First-principles data

rev-vdW-DF2 gives a Sb_Ge center (site 2 of 4) in Sc2Nb3Ge3 (Amm2) (substitution level 1/12) (remark: doubtful: it includes the strain energy of another functional's geometry) a ΔE_sub of 0.55 eV.
GGA-PBEsol predicts that the In(001) surface (P4132) (6.0 Å thick layer) (remark: doubtful) has a DOS near E_F (about ±0.2 eV) of 0.442 states/eV per atom.
GGA-PBEsol predicts that a Va_Mg^{0} center (site 3 of 3) in Ba2Mg4GaSn3 (P-4m2) (calculated in a cell of 30 atoms) has a DOS near E_F (about ±0.4 eV) of 0.425 states/eV per atom.
r2SCAN+D3(BJ) predicts that the (100) surface of Be2Y2SiO7 (P-421m) (7.3 Å film) has an E_surf of 1.64 J/m^2.
WC predicts that the (001) surface of Nb4Ru (C2/m) (8.5 Å film) has a vacuum work function of 3.38 eV.
GW (G0W0 from r2SCAN) predicts that KNa7O4 (Imm2) has a calculated band gap E_g of 2.41 eV.
r2SCAN meta-GGA gives CdZn2SeTe2 (I-4m2) a formation energy of -0.62 eV/atom.
r2SCAN meta-GGA predicts that MgCu2Se2 (R-3m) has a m_e* of 0.09 mₑ.
DFT-LDA gives the Mg2CdHgSe4(11-20) surface (P3m1) (6.4 Å thick layer) an electron affinity of 4.30 eV.
GGA-PBEsol predicts that the MgCu2GeSe4(100) surface (I-42m) (14.3 Å thick layer) has an E_surf of 0.77 J/m^2.
MACE-MPA-0 (machine-learned potential) gives In4GaAs4Sb (I-4m2) (remark: without LO-TO splitting) a highest Γ-point phonon frequency of 219 cm⁻¹.
r2SCAN meta-GGA gives the Mn4ZnGaC2(11-20) surface (P-6m2) (5.7 Å thick layer) a DOS near E_F (about ±0.2 eV) of 0.478 states/eV per atom, a spin polarisation in the vicinity of the Fermi level of -8.92 % and a maximum atom-resolved spin moment of 3.221 μ_B.
PBEsol+SOC predicts that the (100) surface of Pd3Ni (I4/mmm) (3.8 Å film) has a net magnetization of 0.47 μ_B/atom.
DFT-LDA gives MgHf2C (R3m) a DOS near E_F (about ±0.4 eV) of 0.638 states/eV per atom.
r2SCAN meta-GGA gives the Gd2Pd2In(100) surface (P4/mbm) (3.8 Å thick layer) a vacuum work function of 3.05 eV.
GGA-PBEsol predicts that a Sc_V center in tetragonal rutile VO2 (substitution level 1/8) has a DOS near E_F (about ±0.4 eV) of 0.476 states/eV per atom, a spin polarisation in the vicinity of the Fermi level of 72.35 %, a net spin magnetic moment per cell of 5.999 μ_B and a maximum atom-resolved spin moment of 0.844 μ_B.
GGA-PBEsol gives the (001) surface of Pd2Au (C2/c) (6.9 Å film) a vacuum work function of 5.54 eV.
vdW-DF-C09 predicts that ZnIn2Se2S2 (Cmm2) has a B_0 of 45 GPa.
PET-OMat-S (machine-learned potential) predicts that V2RhPt3 (Pmm2) has a lowest Γ-point phonon frequency excluding acoustic modes (imaginary reported as negative) of 61.38 cm⁻¹.
SCAN+rVV10 predicts that an Ag_Cu center in Ca4Cu (Cc) (substitution level 1/6) (remark: doubtful: it includes the strain energy of another functional's geometry) has a ΔE_sub of -0.65 eV.
GGA-PBEsol gives a neutral Fe-on-Mn antisite in ScMnFe4 (F-43m) (24-atom cell) a DOS near E_F (about ±0.4 eV) of 0.967 states/eV per atom, a spin polarisation in the vicinity of the Fermi level of 23.20 %, a net spin magnetic moment per cell of 38.36 μ_B and a maximum atom-resolved spin moment of 3.234 μ_B.
TASK predicts that the Ca2HgSn(110) surface (Fm-3m) (16.0 Å thick layer) has an ionization potential (IP) of 2.71 eV.
rMS-RPBEl gives Ta6VMo5C2N6 (Cm) (close pair) (remark: doubtful: it includes the strain energy of another functional's geometry) an energy of the pair relative to the two isolated defects of -0.765 eV.
GGA-PBEsol gives the Zr2O(001) surface (P42/mnm) (6.5 Å thick layer) an E_surf of 1.97 J/m^2.